When N replacing O next to Na replacing Mg in rock-salt MgO (charge +3, spin 1/2, about C1 symmetry, nucleus: Na with 5 O at 2.13 to 2.27 Å and 1 N at 2.31 Å, part of the defect, 2.31 Å from the atom with the most spin) is calculated with DFT-HSE06 (remark: the isotropic part lacks core polarization), the ²³Na isotropic hyperfine coupling constant is -5.19 MHz and the ²³Na axial hyperfine parameter b (with A∥ = a + 2b) is 0.71 MHz.